HSE06 on r2SCAN geometries gives a Zn atom (bonded to 4 O; 3.58 Å from the defect) at an O vacancy holding one H (charge -1; as H on metal; the missing O was bonded to 2 In, 1 Ga and 1 Zn; nearest metals Zn at 1.8 Å, In at 1.8 Å, Ga at 1.9 Å, In at 2.7 Å and Ga at 3.3 Å) in InGaZnO₄ (amorphous, quench rate = 270 K/ps) (remark: such values missed their lab check; a learned potential made the glass; it may ionize in a larger cell; metals trap two of the electrons, and in HSE06 such forms are almost never as stable as charge +1; includes a lasting rearrangement of the glass) a zinc-67 quadrupolar coupling C_Q of 34.5 MHz.